Simulation summary

CaGeO₃ wollastonite (P-1), substitutional N impurity at the O site (N(O)), 2i site, fractional coordinates 0.26, 0.32, 0.27, growth regime where this defect forms most readily by r²SCAN with HSE06 band edges → energy of formation for net charge +2 with the electron chemical potential at the VBM -0.58 eV